DFT results

rev-vdW-DF2//r²SCAN+rVV10 run on hydrogen-passivated silicon (110) surface, reaction SiHCl3(g) + H* → SiHCl2* + HCl(g) (exchange with a surface group; the two bonds swap partners) at a surface Si atom, in-plane supercell area 1.25 nm² (remark: not checked against measurements) finished: activation barrier from the adsorbed state = 2.34 eV, transition-state energy relative to the separated reactants = 2.07 eV, reverse barrier height with respect to the products in their adsorbed state = 1.58 eV, effective energy barrier including the desorption step (largest climb from any state to any later state) = 2.34 eV
r²SCAN+rVV10 run on α-cristobalite SiO2(101) with 4.9 single Si-OH groups per nm², reaction O-H* + SiMe3(OMe) + NH3 → O-SiMe3* + MeOH + NH3 (first ligand exchange), in-plane supercell area 1.63 nm² (remark: this method missed its lab check on barriers; a higher saddle may lie on the way; a lower path may exist; the saddle covers only a later part of the step) finished: activation barrier from the adsorbed state = 1.23 eV, transition-state energy relative to the separated reactants = -0.31 eV, reverse barrier height with respect to the products in their adsorbed state = 1.18 eV